First-principles data

Q: What does r²SCAN give for orthorhombic Ba4In2Am2O11 (Amm2)?
A: The formation energy is -2.69 eV/atom.

Task: estimate the r²SCAN+rVV10 result for monoclinic Cs2ThBr4F2 (C2/m).
Answer: formation energy -2.68 eV/atom

Task: estimate the r²SCAN+rVV10 result for Eu4As2O (I4/mmm).
Answer: formation energy -1.90 eV/atom

Q: What does r²SCAN+rVV10 give for rhombohedral KGeSb (R3m)?
A: The formation energy is -0.34 eV/atom.

Q: What does r²SCAN give for orthorhombic Hf4MnCo3 (Pmmm)?
A: The formation energy is -0.31 eV/atom.

Q: What does r²SCAN give for orthorhombic Ca2Pd2Ge3 (Cmcm)?
A: The formation energy is -0.73 eV/atom.

Q: What does r²SCAN give for monoclinic Li4PtGaO6 (C2)?
A: The formation energy is -1.74 eV/atom.

Task: estimate the r²SCAN result for PbO2 (C2/m).
Answer: formation energy -0.92 eV/atom
In the lab, PbO2 (P42/mnm) shows a formation enthalpy of -276.65 kJ/mol (298 K).

Task: estimate the r²SCAN+rVV10 result for rhombohedral Fr5CuBi2 (R-3m).
Answer: formation energy -0.38 eV/atom

Task: estimate the r²SCAN result for monoclinic Pd6AuZn3 (P21/m).
Answer: formation energy -0.43 eV/atom

Task: estimate the r²SCAN result for cubic BaMg13 (Fm-3c).
Answer: formation energy -0.05 eV/atom

Task: estimate the r²SCAN result for tetragonal HfZr2Sb2 (P4/mbm).
Answer: formation energy -0.68 eV/atom

Task: estimate the r²SCAN+rVV10 result for tetragonal Sr2Eu2P2O (I4/mmm).
Answer: formation energy -1.85 eV/atom

Task: estimate the r²SCAN result for monoclinic GdY3Au4 (Pm).
Answer: formation energy -0.93 eV/atom

Q: What does r²SCAN give for monoclinic Sc6RhAl3 (P21/m)?
A: The formation energy is -0.49 eV/atom.

Q: What does r²SCAN give for rhombohedral La2Pd15Ag2 (R-3m)?
A: The formation energy is -0.38 eV/atom.